Computed values

Cu₂CdSnS₂Se₂ (Fmm2) | PBEsol | ΔH_f: -0.39 eV atom⁻¹
Mg₂Zr₂Al intermetallic (I4/mmm) | r2SCAN+rVV10+SOC | ΔH_f: -0.22 eV atom⁻¹
Ta2Nb4C3 (P-3m1) | r2SCAN+SOC | ΔH_f: -0.66 eV atom⁻¹
PdAl4Si (R-3m) | SCAN (remark: doubtful: it includes the strain energy of another functional's geometry) | ΔH_f: -0.37 eV atom⁻¹
RuTaO4 (I41md) | r2SCAN | ΔH_f: -2.22 eV atom⁻¹
strontium calcium nitride (SrCa₂N₂) (P3̄m1) | LDA (remark: doubtful: it includes the strain energy of another functional's geometry) | ΔH_f: -0.93 eV atom⁻¹
ordered Ti₂CS₀.₅Se₀.₅ (P6̄m2) | PBEsol | ΔH_f: -1.29 eV atom⁻¹
InGa₆P₄Sb₃ (Cm) | PBEsol | ΔH_f: -0.20 eV atom⁻¹
TaRu₃Al₂ intermetallic (P4/mmm) | r2SCAN+SOC | ΔH_f: -0.75 eV atom⁻¹
VWSe2Te2 (P3m1) | PBEsol (remark: doubtful: it includes the strain energy of another functional's geometry) | ΔH_f: -0.36 eV atom⁻¹
RbSnSe₂F (P2₁/m) | PBEsol | ΔH_f: -1.31 eV atom⁻¹
Zr3NbAg2 (P4/mmm) | r2SCAN | ΔH_f: 0.01 eV atom⁻¹